formula & space group & system & theory & remark & result \\
\hline
monoclinic Mo$_{3}$Rh$_{4}$ & #11 & - & r2SCAN & 35% if the elements aren't told apart & share of the equilibrium shape on its main form of face 16.4 % \\
trigonal InGa$_{3}$Se$_{4}$ & #156 & - & r2SCAN & - & electronic permittivity by r2SCAN 6.97 \\
hexagonal Ba$_{2}$RhZn & #194 & - & vdW-DF-cx & - & density 5.35 g/cm³; energy above competing phases -37 meV/atom; states at Fermi level 1.16 per eV per atom \\
TaNb7Si8O32 & I-42m & - & r2SCAN & the magnetic order is undecided & largest atomic moment 0.55 μB; magnetisation 0.00 T; lead of parallel spins over the best other order -11 meV per magnetic atom \\
HgIn2Se4 & I-4 & - & r2SCAN+rVV10 & - & formation energy -0.6 eV per atom \\
trigonal BiPd$_{2}$Te$_{3}$ & #164 & - & r2SCAN+rVV10 & with most of the surface rearranged & elongation of the equilibrium shape 1; flatness of the equilibrium shape 1.34; share of the equilibrium shape on its main form of face 33 %; mean surface energy of the equilibrium shape 0.619 J/m²; formation energy of a 5 nm particle -0.210 eV per atom; sphericity of the equilibrium shape 0.94 \\
tetragonal NaLi$_{3}$GeO$_{4}$(110) surface & #87 & terminated at a different atomic plane & r2SCAN & may be polar & surface energy 1.2 J/m² \\
cubic W$_{7}$Mo & #229 & - & r2SCAN & - & shear modulus 154 GPa; Young's modulus 397 GPa \\
tetragonal MnInAlSe$_{4}$ & #82 & - & r2SCAN & - & largest atomic moment 4.31 μB; magnetisation 0.00 T; lead of parallel spins over the best other order -6 meV per magnetic atom \\
monoclinic InCrCl$_{6}$ & #5 & - & r2SCAN+rVV10 & - & density 3.24 g/cm³; energy above competing phases 8 meV/atom; cohesive energy 3.30 eV/atom \\
orthorhombic perovskite ZnGeO$_{3}$ & - & - & r2SCAN & - & depth of the self-trapped hole's level 1.60 eV; hole self-trapping energy 0.45 eV; depth of the level of a hole self-trapped on O 1.60 eV \\
rhombohedral Ra$_{12}$CaAu$_{7}$ & #148 & - & r2SCAN & - & formation energy -0.5 eV per atom \\
tetragonal CaAl$_{4}$(110) surface & #139 & - & r2SCAN & - & work function 3.9 eV \\
hexagonal Hf$_{6}$FePb$_{2}$(10-10) surface & #189 & - & r2SCAN & on (10−10), next to Hf & barrier to splitting adsorbed H2O in r2SCAN 0.08 eV; energy of H2O's fragments side by side in r2SCAN -3.69 eV \\
Ti$_{2}$InN MAX phase(10-11) surface & - & - & LDA & - & surface energy 2.0 J/m² \\
BaMg4Ge2 & Cmmm & - & PBEsol & - & shear modulus 34 GPa; Young's modulus 82 GPa \\
tetragonal ScAg$_{4}$(121) surface & #87 & - & r2SCAN & - & surface energy 1.2 J/m² \\
triclinic BaDyFe$_{4}$O$_{7}$ & #1 & Mg$_\text{i}$ center & r2SCAN+U & 4f moments left out & voltage for one added Mg atom 0.18 V; volume that one added Mg atom takes up 21.5 Å³; change of the cell's net moment with one Mg atom added -2 μB \\
cubic K$_{3}$Pt$_{4}$In$_{4}$(211) surface & #217 & - & r2SCAN & - & surface energy 0.6 J/m² \\
Wadsley–Roth Nb$_{9}$VO$_{25}$ & - & - & the study of doping limits (r2SCAN, against HSE06's band edges) & - & n-type doping limit below the conduction-band bottom -0.23 eV; p-type doping limit above the valence-band top 2.05 eV \\
monoclinic NaMgBO$_{3}$ & #15 & - & G₀W₀@r2SCAN, before the exciton & - & calculated band gap by G0W0, before the exciton 7.40 eV \\
orthorhombic Ca$_{2}$ZrO$_{4}$ & #55 & Ag$_\text{i}$ center & the study of a defect (r2SCAN, against HSE06's band edges) & - & defect's formation energy in mid-gap, under the growth that favours it 3.54 eV; interstitial's formation energy in mid-gap, from its element 3.54 eV \\
orthorhombic Hf$_{24}$AlGe$_{15}$ & #44 & - & r2SCAN & - & net magnetic moment 0.0 μB per atom \\
orthorhombic RbCd$_{2}$Cl$_{5}$ & #63 & - & HSE06 & - & calculated band gap 4.2 eV \\
tetragonal MgIn$_{2}$GeN$_{4}$ & #121 & - & r2SCAN+rVV10 & - & net magnetic moment 0.0 μB per atom \\
orthorhombic ScFe$_{6}$Ga$_{6}$ & #71 & - & r2SCAN & - & density 7.37 g/cm³; energy above competing phases -24 meV/atom; cohesive energy 4.05 eV/atom; states at Fermi level 0.40 per eV per atom \\
hexagonal Ti$_{3}$AlC$_{2}$(0001) surface & #194 & - & r2SCAN+rVV10 & - & surface energy 2.3 J/m² \\
CaPd4Sb2 & P42/mnm & (211) surface & r2SCAN & - & surface energy 0.9 J/m² \\
tetragonal Mg$_{3}$Au$_{2}$Hg(103) surface & #123 & - & r2SCAN & - & surface energy 0.8 J/m² \\
Bi3PtO7 & C2221 & - & r2SCAN+rVV10 & - & density 10.08 g/cm³; energy above competing phases 53 meV/atom; cohesive energy 4.18 eV/atom; states at Fermi level 0.31 per eV per atom \\
α-Th(111) surface & - & - & the study of adsorption in HSE06 (starting from r2SCAN's structures) & - & adsorption energy of H by HSE06 -0.84 eV; adsorption energy of S by HSE06 -2.95 eV; adsorption energy of H less that of S by HSE06 2.11 eV \\
orthorhombic Sc$_{3}$Ag & #74 & - & r2SCAN & - & net magnetic moment 0.0 μB per atom \\